First-principles data

| formula | symmetry | system | method | remark | result |
|---|---|---|---|---|---|
| reaction Pt(CH3)3(Cp)* → Pt(cyclo[CCHCHCHCH])(CH3)3* + H* on Si-terminated PtSi(011) (axes b < a < c) precovered with 3.8 N(CH3)2 per nm² | - | slab cell with a surface area of 1.58 nm² | RPBE//rev-vdW-DF2 | - | energy of the activated complex relative to the reactant in the gas phase 2.51 eV |
| Ge–Si scission in SiGe by F⁻(aq) with NH4⁺(aq) (cluster model: GeH3-SiH3) | - | 3 additional explicit water molecules, 1 M preassociated etchant, direct pathway without adduct formation | ωB97M-V/SMD//B3LYP-D4 | this method missed its lab check | electronic energy of the reactant complex relative to the isolated reactants -23.3 kJ mol⁻¹; electronic energy of the first intermediate relative to the separated reactants (with the bond broken and a new group on the center) 106.9 kJ/mol; electronic energy of the second intermediate (bond cleaved, new group on the central atom) relative to the separated reactants 107.2 kJ mol⁻¹; electronic energy of TS3 (H transfer) relative to the separated reactants 123.9 kJ mol⁻¹; electronic energy change from the isolated reactants to the product complex -2.2 kJ mol⁻¹ |
| pristine Ir(111) | - | Cl atom (bonded to In) of intact adsorbed InCl3, surface coverage 0.98 nm⁻² | PBEsol ΔSCF on r2SCAN+rVV10 geometries | not checked against measurements; at best metastable, as a reacted form is lower; a charge-transfer final state, so the main line may lie higher | Cl 2p3/2 binding energy shift relative to Cl bonded to In in gas-phase InCl3 (work function of the adsorbate-free surface added) -2.51 eV |
| InGaZnO4 | P2/m | Os on Ga's site, Ga and Zn ordered in rows, charge 0, spin 3/2, about Cs symmetry, nucleus: Zn with 4 O at 1.96 to 2.01 Å, 3.54 Å from the atom with the most spin, mean of 2 alike | r2SCAN on HSE06 geometries | the sign means little, as η is near 1 | zinc-67 nuclear quadrupole coupling constant (NQCC) 6.12 MHz |
| ferroelectric orthorhombic hafnia | - | C–Sr defect pair (C(O)–Sr(Hf)), most stable geometry for each charge state | r2SCAN | not checked against measurements | relaxation volume in charge state 0 14.5 Å3; rate of change of formation energy with (001) in-plane biaxial tensile strain at charge 0 -169 meV/%; strain derivative of the defect formation energy under uniaxial tension along [100], charge state 0 -35 meV/% |
| N_O with added F near the a-SiO2/a-InGaZnO4 interface | - | 6.5 Å into the a-InGaZnO4 from interface 1 | HSE06 | one site in one model; includes a wider rearrangement of the stack; a lower state of another sort isn't counted; an unsure charge correction; not checked against measurements | reaction energy of passivation with F2 as the atomic reservoir, E_F at midgap of amorphous InGaZnO4 (negative if exothermic) -2.03 eV; energy change on passivation from HF, evolving 1/2 H2, with the Fermi level at midgap of amorphous InGaZnO4 (exothermic < 0) 0.87 eV |
| amorphous In-Ga-Zn oxide (In:Ga:Zn = 3:1:1) | - | O atom (bonded to 3 In and 1 Zn; 3.00 Å from the defect) at an O vacancy holding one H (charge -1; as H on metal; the missing O was bonded to 2 In and 1 Ga; nearest metals In at 2.0 Å, Ga at 2.2 Å, In at 2.3 Å, In at 3.4 Å and Ga at 3.6 Å) | r2SCAN | such values missed their lab check; a learned potential made the glass; metals trap two of the electrons, and in HSE06 such forms are almost never as stable as charge +1; the sign means little, as η is near 1 | C_Q(¹⁷O) -3.73 MHz; quadrupolar asymmetry 0.98 |
| MeOH adsorbed on hydroxylated monoclinic ZrO2(001), with 7.5 bridging OH per nm² | - | non-dissociative adsorption, θ = 0.93 nm⁻² | ωB97M-V//r2SCAN+rVV10 | not checked against measurements | adsorption energy (negative if bound) -1.08 eV |
| In-Ga-Zn oxide (amorphous, 2:1:2 metal atomic ratio) | - | Ga atom (bonded to 5 O; to 4 O without the defect; 2.55 Å from the defect) at interstitial H (charge -1; as a hydroxyl; nearest metals Ga at 2.3 Å, Ga at 2.5 Å, Ga at 2.6 Å, Zn at 2.6 Å and In at 2.6 Å) | r2SCAN | such values missed their lab check; a learned potential made the glass; metals trap two of the electrons, and in HSE06 such forms are almost never as stable as charge +1; includes a lasting rearrangement of the glass | NQCC C_Q for Ga-71 18.3 MHz; quadrupolar asymmetry 0.76 |
| reaction Ni(iPr-dad)2* → Ni(iPr-dad)* + iPr-dad* on Ni/Si-terminated NiSi(111) precovered with 3.9 Cl per nm² | - | 1.54 nm² cell, iPr-dad: 1,4-diisopropyl-1,4-diazabutadiene | RPBE//rev-vdW-DF2 | the search may have missed a lower arrangement of the layer; the clean surface's value is doubtful; it binds differently on the clean surface | transition-state destabilization relative to the clean surface, both energies referenced to the gas (positive = less stable) 0.72 eV |
| gas-phase conversion of WO2Cl2 to WO2BrCl via protonolysis by HBr with release of HCl | - | - | transition-state theory with Eckart tunneling on CCSD(T)//ωB97X-D3(BJ) | the same calculation in ωB97M-V missed its lab check on rates; its basis overbinds saddles with such heavy atoms, so the barrier is probably too low | log10(k_∞/cm³ molecule⁻¹ s⁻¹) at 100 °C -20.7; log10(k_∞/cm³ molecule⁻¹ s⁻¹) at 200 °C -19.2; log10(k_∞/cm³ molecule⁻¹ s⁻¹) at 300 °C -18.1; log10(k_∞/cm³ molecule⁻¹ s⁻¹) at 400 °C -17.4 |
| zinc-blende aluminum arsenide | - | H interstitial, defect charge of -1 | PBEsol (partly with r2SCAN force constants) + T-matrix | not checked against measurements; the defect's scattering is probably a little low; a charged defect's resonance can depend on the cell's size | lowest resonant phonon-scattering frequency, sharp or broad, from the scattering phase shifts 1.8 THz |